Simulation summary

formula; case; method; remark; result
free-standing (100) slab of antipolar orthorhombic (Pbca) Hf0.5Zr0.5O2 with 6 cation layers; indices defined for lattice constants 10.0, 5.2, 5.1 Å, hafnium and zirconium occupying alternate planes, double-sided adsorption with 3 H2O per side in a 27 Å² cell; r2SCAN+rVV10; not checked against measurements; "mean bond length of O bound to 4 cations (at the surface) 2.17 Å; mean Bader charge of O bound to 4 cations (at the surface) -1.34 e; mean bond length of OH bound to 1 cation (at the surface) 2.02 Å; mean Bader charge of OH bound to 1 cation (at the surface) -0.66 e; mean bond length of OH bound to 2 cations (at the surface) 2.15 Å; mean Bader charge of OH bound to 2 cations (at the surface) -0.68 e"
β-Ga2O3 film (C2/m phase, (001) orientation, free-standing, 5 cation layers); clean slab, indexed to a 12.2 × 3.0 × 5.8 Å bulk cell; r2SCAN+rVV10; not checked against measurements; "mean bond length of O bound to 4 cations (at the face with the higher vacuum level) 2.06 Å; mean Bader charge of O bound to 4 cations (at the face with the higher vacuum level) -1.30 e"